Calculated properties

Within DFT-PBEsol, CoFe<sub>6</sub> (space group R-3m) is found to have an incompressibility of 209 GPa. Within DFT-PBEsol, the (001) surface of NbRh (space group P2/m) (18.0 Å film) is found to have a DOS near E<sub>F</sub> (about ±0.2 eV) of 1.028 states/eV per atom.